Mo–Ir pair (neutral atoms, isolated), lowest electronic state found, head-on collision, by centre-of-mass energy / scalar-relativistic ωB97M-V (remark: not checked against measurements; lacks spin-orbit coupling, which matters here) / closest-approach distance at 1 eV 1.728 Å / closest-approach distance at 3 eV 1.671 Å / closest-approach distance at 10 eV 1.551 Å / closest-approach distance at 30 eV 1.387 Å / closest-approach distance at 100 eV 1.167 Å
an isolated pair of neutral B and Hf atoms, lowest electronic state found, head-on collision, by centre-of-mass energy / scalar-relativistic CCSD(T) (remark: not checked against measurements; lacks spin-orbit coupling, which matters here; less sure, as one determinant describes the pair poorly) / closest-approach distance at 1 eV 1.556 Å / closest-approach distance at 10 eV 1.278 Å
an isolated pair of neutral Be and S atoms, lowest electronic state found, head-on collision, by centre-of-mass energy / scalar-relativistic MP2 (remark: not checked against measurements) / closest-approach distance at 1 eV 1.322 Å / closest-approach distance at 3 eV 1.264 Å / closest-approach distance at 10 eV 1.131 Å / closest-approach distance at 30 eV 0.923 Å / closest-approach distance at 100 eV 0.633 Å / closest-approach distance at 300 eV 0.4327 Å
Fe–Hg pair (neutral atoms, isolated), lowest electronic state found, head-on collision, by centre-of-mass energy / scalar-relativistic LDA (remark: not checked against measurements) / closest-approach distance at 1000 eV 0.654 Å / closest-approach distance at 3000 eV 0.4762 Å
Ar–As pair (neutral atoms, isolated), lowest electronic state found, head-on collision, by centre-of-mass energy / scalar-relativistic Hartree-Fock (remark: not checked against measurements) / closest-approach distance at 1000 eV 0.524 Å / closest-approach distance at 3000 eV 0.3495 Å
Ti–Ag pair (neutral atoms, isolated), lowest electronic state found, head-on collision, by centre-of-mass energy / scalar-relativistic CCSD(T) (remark: not checked against measurements) / closest-approach distance at 1 eV 1.989 Å / closest-approach distance at 3 eV 1.836 Å / closest-approach distance at 10 eV 1.581 Å / closest-approach distance at 30 eV 1.329 Å / closest-approach distance at 100 eV 1.052 Å / closest-approach distance at 300 eV 0.817 Å
Ca–Ni pair (neutral atoms, isolated), lowest electronic state found, head-on collision, by centre-of-mass energy / scalar-relativistic Hartree-Fock (remark: not checked against measurements) / closest-approach distance at 10 eV 1.532 Å / closest-approach distance at 30 eV 1.196 Å / closest-approach distance at 100 eV 0.915 Å / closest-approach distance at 300 eV 0.700 Å / closest-approach distance at 1000 eV 0.508 Å / closest-approach distance at 3000 eV 0.3397 Å
H–Ar pair (neutral atoms, isolated), lowest electronic state found, head-on collision, by centre-of-mass energy / scalar-relativistic LDA (remark: not checked against measurements) / closest-approach distance at 1 eV 1.550 Å / closest-approach distance at 3 eV 1.211 Å / closest-approach distance at 10 eV 0.881 Å / closest-approach distance at 30 eV 0.652 Å / closest-approach distance at 100 eV 0.4345 Å / closest-approach distance at 300 eV 0.256 Å
Se–Rb pair (neutral atoms, isolated), lowest electronic state found, head-on collision, by centre-of-mass energy / scalar-relativistic ωB97M-V (remark: not checked against measurements) / closest-approach distance at 1000 eV 0.619 Å / closest-approach distance at 3000 eV 0.4345 Å
an isolated pair of neutral Pd and Au atoms, lowest electronic state found, head-on collision, by centre-of-mass energy / scalar-relativistic MP2 (remark: not checked against measurements) / closest-approach distance at 1 eV 2.000 Å / closest-approach distance at 3 eV 1.896 Å / closest-approach distance at 10 eV 1.715 Å / closest-approach distance at 30 eV 1.502 Å / closest-approach distance at 100 eV 1.234 Å
an isolated pair of neutral V and Se atoms, lowest electronic state found, head-on collision, by centre-of-mass energy / scalar-relativistic Hartree-Fock (remark: not checked against measurements) / closest-approach distance at 1000 eV 0.544 Å / closest-approach distance at 3000 eV 0.3813 Å
Rh–Sb pair (neutral atoms, isolated), lowest electronic state found, head-on collision, by centre-of-mass energy / scalar-relativistic Hartree-Fock (remark: not checked against measurements) / closest-approach distance at 3 eV 2.024 Å / closest-approach distance at 10 eV 1.766 Å / closest-approach distance at 30 eV 1.516 Å / closest-approach distance at 100 eV 1.232 Å / closest-approach distance at 300 eV 0.970 Å / closest-approach distance at 1000 eV 0.714 Å
an isolated pair of neutral P and Zn atoms, lowest electronic state found, head-on collision, by centre-of-mass energy / scalar-relativistic PBE0 (remark: not checked against measurements) / closest-approach distance at 1 eV 1.829 Å / closest-approach distance at 3 eV 1.665 Å / closest-approach distance at 10 eV 1.432 Å / closest-approach distance at 30 eV 1.177 Å / closest-approach distance at 100 eV 0.899 Å / closest-approach distance at 300 eV 0.690 Å
an isolated pair of neutral Nb and Pd atoms, lowest electronic state found, head-on collision, by centre-of-mass energy / scalar-relativistic Hartree-Fock (remark: not checked against measurements) / closest-approach distance at 1000 eV 0.685 Å / closest-approach distance at 3000 eV 0.4847 Å
P–Pt pair (neutral atoms, isolated), lowest electronic state found, head-on collision, by centre-of-mass energy / scalar-relativistic LDA (remark: not checked against measurements) / closest-approach distance at 300 eV 0.817 Å / closest-approach distance at 1000 eV 0.583 Å / closest-approach distance at 3000 eV 0.4098 Å
N–Ga pair (neutral atoms, isolated), lowest electronic state found, head-on collision, by centre-of-mass energy / scalar-relativistic ωB97M-V (remark: not checked against measurements) / closest-approach distance at 1000 eV 0.3796 Å / closest-approach distance at 3000 eV 0.2354 Å
P–Co pair (neutral atoms, isolated), lowest electronic state found, head-on collision, by centre-of-mass energy / scalar-relativistic MP2 (remark: not checked against measurements) / closest-approach distance at 30 eV 1.099 Å / closest-approach distance at 100 eV 0.874 Å / closest-approach distance at 300 eV 0.680 Å / closest-approach distance at 1000 eV 0.4627 Å / closest-approach distance at 3000 eV 0.308 Å
an isolated pair of neutral O and Nb atoms, lowest electronic state found, head-on collision, by centre-of-mass energy / scalar-relativistic r²SCAN (remark: not checked against measurements) / closest-approach distance at 1 eV 1.271 Å / closest-approach distance at 3 eV 1.239 Å / closest-approach distance at 10 eV 1.156 Å / closest-approach distance at 30 eV 1.020 Å / closest-approach distance at 100 eV 0.829 Å / closest-approach distance at 300 eV 0.644 Å
Li–Si pair (neutral atoms, isolated), lowest electronic state found, head-on collision, by centre-of-mass energy / scalar-relativistic Hartree-Fock (remark: not checked against measurements) / closest-approach distance at 1 eV 1.691 Å / closest-approach distance at 3 eV 1.524 Å / closest-approach distance at 10 eV 1.188 Å / closest-approach distance at 30 eV 0.848 Å / closest-approach distance at 100 eV 0.585 Å / closest-approach distance at 300 eV 0.3879 Å
H–Lu pair (neutral atoms, isolated), lowest electronic state found, head-on collision, by centre-of-mass energy / scalar-relativistic Hartree-Fock (remark: not checked against measurements) / closest-approach distance at 1000 eV 0.2204 Å / closest-approach distance at 3000 eV 0.1266 Å
Cr–Ru pair (neutral atoms, isolated), lowest electronic state found, head-on collision, by centre-of-mass energy / scalar-relativistic MP2 (remark: not checked against measurements; far from CCSD(T), as second order isn't enough) / closest-approach distance at 30 eV 1.192 Å
Be–Cs pair (neutral atoms, isolated), lowest electronic state found, head-on collision, by centre-of-mass energy / scalar-relativistic ωB97M-V (remark: not checked against measurements) / closest-approach distance at 1 eV 2.494 Å / closest-approach distance at 3 eV 2.048 Å / closest-approach distance at 10 eV 1.539 Å / closest-approach distance at 30 eV 1.208 Å / closest-approach distance at 100 eV 0.864 Å / closest-approach distance at 300 eV 0.607 Å
Ge–Rb pair (neutral atoms, isolated), lowest electronic state found, head-on collision, by centre-of-mass energy / scalar-relativistic PBE0 (remark: not checked against measurements) / closest-approach distance at 1000 eV 0.612 Å / closest-approach distance at 3000 eV 0.4265 Å
an isolated pair of neutral He and Tc atoms, lowest electronic state found, head-on collision, by centre-of-mass energy / scalar-relativistic ωB97M-V (remark: not checked against measurements) / closest-approach distance at 1000 eV 0.2653 Å / closest-approach distance at 3000 eV 0.1491 Å